Simulation summary

Cd4Zn3Te7 (Imm2), neutral Cu interstitial, 28-atom cell; rMS-RPBEl (remark: doubtful: the moment doesn't fit the electron count, so bands are partly filled on this k-mesh); total spin magnetic moment of the cell: 0.776 Bohr magnetons; largest local spin magnetic moment μ_spin: 0.116 Bohr magnetons
Ga3Al4BN8 (Cm), neutral N vacancy (site 2 of 6), 48-atom cell; EV93; total spin magnetic moment of the cell: 0.999 Bohr magnetons; largest local spin magnetic moment μ_spin: 0.144 Bohr magnetons
L12 Fe₃Ge, Fe-site Ru, 1 in 24; vdW-DF-cx (remark: doubtful); total spin magnetic moment of the cell: 51.25 Bohr magnetons
Al₄O₁₀TiZr (Amm2, orthorhombic), neutral Al vacancy (site 1 of 2), 48-atom cell; r²SCAN+D3(BJ)-ATM; total spin magnetic moment of the cell: 3 Bohr magnetons; largest local spin magnetic moment μ_spin: 0.724 Bohr magnetons
IrO₆Sr₄ (R-3c, rhombohedral), O-site Se, 1 in 24; r2SCAN meta-GGA; total spin magnetic moment of the cell: 4 Bohr magnetons; largest local spin magnetic moment μ_spin: 0.533 Bohr magnetons
Cs₂IrKO₆ (Fm-3m, cubic), O-site Cl, 1 in 24; MS1 (remark: doubtful: the moment doesn't fit the electron count, so bands are partly filled on this k-mesh); total spin magnetic moment of the cell: 0.779 Bohr magnetons; largest local spin magnetic moment μ_spin: 0.343 Bohr magnetons
Bi₂O₆Sr (P-31m, trigonal), Bi-site Na, 1 in 6; DFT (PBEsol); total spin magnetic moment of the cell: 4 Bohr magnetons; largest local spin magnetic moment μ_spin: 0.466 Bohr magnetons
BaBrH₅O₃ (P4/nmm, tetragonal), O-site N (1-fold site), 1 in 12; rVV10; total spin magnetic moment of the cell: 1 Bohr magnetons
rock-salt lead telluride (Fm-3m, cubic), Pb-site Re, 6.25% Re; r²SCAN+rVV10 (remark: doubtful: the cell isn't fully relaxed); total spin magnetic moment of the cell: 1.192 Bohr magnetons; largest local spin magnetic moment μ_spin: 0.995 Bohr magnetons
niobium oxide arsenate (P4/n, tetragonal), Nb-site Sn, 1 in 4; DFT (PBEsol); total spin magnetic moment of the cell: 1 Bohr magnetons; largest local spin magnetic moment μ_spin: 0.584 Bohr magnetons
Ba₂MnTe₃ (Pnma, orthorhombic), Te-site Sb (site 3 of 3), 1 in 24; vdW-DF2 (remark: not the ground state); total spin magnetic moment of the cell: 39 Bohr magnetons; largest local spin magnetic moment μ_spin: 4.105 Bohr magnetons
AlClH₄Na₂O₄ (P4/nmm, tetragonal), neutral Cl vacancy, 48-atom cell; PBEsol+D3(BJ); total spin magnetic moment of the cell: 0.997 Bohr magnetons; largest local spin magnetic moment μ_spin: 0.026 Bohr magnetons